ordered Cd$_{0.6}$Zn$_{0.4}$S in Cm, indium atom occupying a cadmium lattice site (site 2 of 3), 1 in 9 by HSE -> calculated max. energy gap near E$_F$ 1.950 eV, calculated energy gap between occupied and unoccupied states 0.000 eV
Cd$_2$Zn$_3$SSe$_4$ in C2, neutral antisite zinc on the cadmium sublattice, 40-atom cell by r2SCAN+D3(BJ) -> calculated max. energy gap near E$_F$ 1.615 eV, calculated energy gap between occupied and unoccupied states 1.615 eV
Ba$_3$Ti$_2$SnO$_9$ in Cmm2 by HSE -> calculated max. energy gap near E$_F$ 4.072 eV, calculated energy gap between occupied and unoccupied states 4.072 eV
CaIrO3-type MgSiO$_3$, chromium atom occupying a magnesium lattice site, 1 in 12 by HSE -> calculated max. energy gap near E$_F$ 3.866 eV, calculated energy gap between occupied and unoccupied states 3.866 eV, net magnetic moment of the simulation cell (spin only) 4 Bohr magnetons, largest on-site spin moment 3.328 Bohr magnetons; vs observed: undoped MgSiO3 (enstatite, Pbca): band gap 8.8 eV (300 K, normal-incidence specular reflectance)
In$_3$PSb$_2$ in P3m1 by B1WC (remark: doubtful: the k-mesh, or the interpolation on it, may be too coarse) -> calculated max. energy gap near E$_F$ 0.370 eV, calculated energy gap between occupied and unoccupied states 0.370 eV
β-TaNO in P2$_1$/c, phosphorus atom occupying a nitrogen lattice site, 6.25% P by HSE -> calculated max. energy gap near E$_F$ 2.207 eV, calculated energy gap between occupied and unoccupied states 2.207 eV; vs observed: undoped TaNO (P21/c): band gap 2.5 eV
ordered In$_{0.4}$Al$_{0.6}$Sb in I$\bar{4}$m2, tellurium atom occupying an antimony lattice site (site 2 of 3), 1 in 15 by LDA -> calculated max. energy gap near E$_F$ 0.431 eV, calculated energy gap between occupied and unoccupied states 0.000 eV
YLuSc$_2$O$_6$ in R3, neutral yttrium self-interstitial, 40-atom cell by GGA-PBEsol -> calculated max. energy gap near E$_F$ 3.562 eV, calculated energy gap between occupied and unoccupied states 0.000 eV
Sr$_4$OCl$_6$ in P6$_3$mc, lead atom occupying a strontium lattice site (10-fold site), 1 in 16 by HSE -> calculated max. energy gap near E$_F$ 5.182 eV, calculated energy gap between occupied and unoccupied states 5.182 eV
InGa4P2As3 in I-4m2, neutral P-on-Ga antisite (next to 4 As), 50-atom cell by HSE -> calculated max. energy gap near E$_F$ 0.849 eV, calculated energy gap between occupied and unoccupied states 0.591 eV
Cs2MnSe2 in Ibam, neutral Mn vacancy, 30-atom cell by GGA-PBEsol (remark: not the ground state) -> calculated max. energy gap near E$_F$ 0.723 eV, calculated energy gap between occupied and unoccupied states 0.000 eV
Ca$_4$IrO$_6$ in R$\bar{3}$c, bismuth atom occupying an iridium lattice site, 1 in 4 by HSE -> calculated max. energy gap near E$_F$ 1.715 eV, calculated energy gap between occupied and unoccupied states 0.900 eV, net magnetic moment of the simulation cell (spin only) 2 Bohr magnetons, largest on-site spin moment 1.031 Bohr magnetons
CaTiF6 in Fm-3m, Cl substituting for F, 1 in 24 by HSE -> calculated max. energy gap near E$_F$ 4.926 eV, calculated energy gap between occupied and unoccupied states 4.926 eV
Mg$_2$ZnS$_3$ in Cc, bismuth atom occupying a magnesium lattice site (site 2 of 2), 1 in 12 by HSE -> calculated max. energy gap near E$_F$ 1.245 eV, calculated energy gap between occupied and unoccupied states 1.245 eV, net magnetic moment of the simulation cell (spin only) 1 Bohr magnetons, largest on-site spin moment 0.308 Bohr magnetons
NiTa$_2$O$_6$ in P4$_2$/mnm, silver atom occupying a tantalum lattice site, 25% Ag by vdW-DF2 (remark: doubtful: the moment doesn't fit the electron count, so bands are partly filled on this k-mesh) -> calculated max. energy gap near E$_F$ 1.400 eV, calculated energy gap between occupied and unoccupied states 0.000 eV
Pb$_3$O$_4$ in Pbam, germanium atom occupying a lead lattice site (site 2 of 2), 1 in 12 by r²SCAN -> calculated max. energy gap near E$_F$ 1.231 eV, calculated energy gap between occupied and unoccupied states 1.231 eV; vs observed: undoped Pb3O4 (red lead, P42/mbc): band gap 2.14 eV
LiAg$_2$BiCl$_6$ in R3, neutral silver vacancy defect (site 1 of 2), 30-atom cell by GGA-PBEsol -> calculated max. energy gap near E$_F$ 2.564 eV, calculated energy gap between occupied and unoccupied states 0.000 eV
ordered MgS$_{0.25}$Se$_{0.75}$ in Pmn2$_1$, phosphorus atom occupying a sulfur lattice site, 1 in 4 by HISS -> calculated max. energy gap near E$_F$ 2.000 eV, calculated energy gap between occupied and unoccupied states 1.940 eV, net magnetic moment of the simulation cell (spin only) 1 Bohr magnetons, largest on-site spin moment 0.493 Bohr magnetons
Rb$_2$AuBi in Cmcm, magnesium atom occupying a gold lattice site, 25% Mg by r2SCAN+D3(BJ)-ATM -> calculated max. energy gap near E$_F$ 0.894 eV, calculated energy gap between occupied and unoccupied states 0.000 eV
CsBC$_4$N$_4$ in C2/c, germanium atom occupying a boron lattice site, 1 in 4 by r²SCAN -> calculated max. energy gap near E$_F$ 4.596 eV, calculated energy gap between occupied and unoccupied states 0.705 eV
CaZn7O8 in P3m1, Li substituting for Zn (site 1 of 3), 14.3% Li by r2SCANh (remark: doubtful: the moment doesn't fit the electron count, so bands are partly filled on this k-mesh) -> calculated max. energy gap near E$_F$ 2.547 eV, calculated energy gap between occupied and unoccupied states 0.000 eV, net magnetic moment of the simulation cell (spin only) 0.501 Bohr magnetons, largest on-site spin moment 0.080 Bohr magnetons
LaBi2O4I in P4/mmm by HSE -> calculated max. energy gap near E$_F$ 1.966 eV, calculated energy gap between occupied and unoccupied states 1.966 eV
AgTaCl$_6$ in R$\bar{3}$, gold atom occupying a silver lattice site, 1 in 4 by DD-r2SCANH -> calculated max. energy gap near E$_F$ 2.821 eV, calculated energy gap between occupied and unoccupied states 2.821 eV
CaCu$_2$O$_4$ in Pmna by r2SCAN+D4 -> calculated max. energy gap near E$_F$ 1.212 eV, calculated energy gap between occupied and unoccupied states 1.212 eV
ordered In$_{0.5}$Al$_{0.5}$P in Aem2, neutral phosphorus vacancy defect (next to 2 Al and 2 In), 32-atom cell by HSE -> calculated max. energy gap near E$_F$ 0.976 eV, calculated energy gap between occupied and unoccupied states 0.000 eV; vs observed: In0.5Al0.5P (alloy, F-43m): smallest direct gap 2.61 eV (film, 6e+17 carriers per cm³, p-type cladding layer in laser structure, photoreflectance)
Mg$_2$SiO$_4$ in P$\bar{3}$m1, bismuth atom occupying a silicon lattice site, 1 in 6 by WC -> calculated max. energy gap near E$_F$ 2.904 eV, calculated energy gap between occupied and unoccupied states 0.381 eV; vs observed: undoped Mg2SiO4 (forsterite, Pnma): optical gap 7.5 eV (single crystal, onset of absorption, possibly excitonic, band gap may be higher, optical transmission)
K$_3$NaZn$_2$Sn$_2$ in Pm, neutral potassium vacancy defect (site 2 of 3), 32-atom cell by B3LYP (remark: doubtful: the k-mesh, or the interpolation on it, may be too coarse) -> calculated max. energy gap near E$_F$ 0.499 eV, calculated energy gap between occupied and unoccupied states 0.499 eV, net magnetic moment of the simulation cell (spin only) 1 Bohr magnetons
AgCuAsO$_4$ in I$\bar{4}$ by HSE (remark: doubtful: it relaxed to a cell whose proportions differ from the given one's by over 8%) -> calculated max. energy gap near E$_F$ 2.748 eV, calculated energy gap between occupied and unoccupied states 2.748 eV, largest on-site spin moment 0.789 Bohr magnetons
NaZr$_2$TiF$_{11}$ in C2/m, sulfur atom occupying a fluorine lattice site (site 1 of 5), 1 in 22 by HSE -> calculated max. energy gap near E$_F$ 1.361 eV, calculated energy gap between occupied and unoccupied states 0.142 eV, net magnetic moment of the simulation cell (spin only) 3 Bohr magnetons, largest on-site spin moment 1.091 Bohr magnetons
SrFe$_2$OSe$_2$ in Pmmn by B3LYP (remark: not the ground state; doubtful: the k-mesh, or the interpolation on it, may be too coarse) -> calculated max. energy gap near E$_F$ 1.047 eV, calculated energy gap between occupied and unoccupied states 1.047 eV
NaGeP in P3m1, neutral interstitial krypton, 72-atom cell by HSEsol -> calculated max. energy gap near E$_F$ 1.256 eV, calculated energy gap between occupied and unoccupied states 1.256 eV
Y$_2$CuS$_2$Te$_2$O$_{14}$ in P$\bar{1}$, selenium atom occupying a sulfur lattice site, 1 in 6 by HSE (remark: doubtful) -> calculated max. energy gap near E$_F$ 4.114 eV